Calculated properties

compound; space group; theory; result
trigonal Ac1 O6 Pu1 Sc1; P-31c; r2SCAN meta-GGA; "effective mass of conduction electrons within the a–b plane 30 mₑ; electron effective mass along the c axis 26 mₑ"
Al(OH)2I·2H2O; C2/c; r²SCAN+rVV10; "me* (17° from [100]) 0.37 mₑ; electron mass 17° off the ab-plane normal 0.40 mₑ; me*[010] 0.42 mₑ"
monoclinic La1 Mn1 N3; C2/m; r2SCAN meta-GGA; "electron mass 15° off the ab-plane normal 0.71 mₑ; me* (15° from [100]) 1.4 mₑ; me*[010] 1.6 mₑ"
orthorhombic Br1 Cl2 O1 Rb5; Immm; r²SCAN+rVV10; "me* along a 0.41 mₑ; me*[010] 0.44 mₑ; electron effective mass along the c axis 0.47 mₑ"
monoclinic Ag2 Ce1 S4 Tl2; C2/m; r²SCAN+rVV10; me*[010] 16 mₑ
hexagonal Be3 F9 K1 Zn1; P-6c2; r2SCAN meta-GGA; "effective mass of conduction electrons within the a–b plane 0.66 mₑ; electron effective mass along the c axis 0.64 mₑ"
monoclinic Cl6 Mg1 Tc1; C2/m; r²SCAN+rVV10; "[101]-direction electron mass 0.80 mₑ; [10−1]-direction electron mass 2.5 mₑ; me*[010] 24 mₑ"
tetragonal Mg30 Mn1 Ni1 O32; P4/mmm; r²SCAN+U; "effective mass of conduction electrons within the a–b plane 44 mₑ; electron effective mass along the c axis 25 mₑ"
rhombohedral Li8 O6 Sn1; R-3; r2SCAN meta-GGA; "effective mass of conduction electrons within the a–b plane 0.68 mₑ; electron effective mass along the c axis 0.58 mₑ"
monoclinic Br9 K3 Ti2; P21; r²SCAN+U+rVV10; "electron eff. mass (19° off the (100) normal) 9.9 mₑ; effective mass of electrons at an angle of 19° to the crystallographic c axis 22 mₑ"
trigonal F6 Fr2 Ga1 Li1; P-3m1; r2SCAN meta-GGA; "effective mass of conduction electrons within the a–b plane 0.44 mₑ; electron effective mass along the c axis 0.41 mₑ"
AgMg2WO6; P1; r2SCAN meta-GGA; "electron effective mass at 13° from [101] 1.3 mₑ; electron effective mass at 17° from [10−1] 2.7 mₑ; me* at 8° from the (010) plane normal 9.3 mₑ"